Calculated properties

NiSi2 (Fm-3m), randomly placed Al atoms on Si sites, defect-to-lattice-site ratio 5.8:100, corresponding to 9% of the silicon positions by GGA-PBEsol → Fermi-level DOS per atom 0.27 states/(eV atom)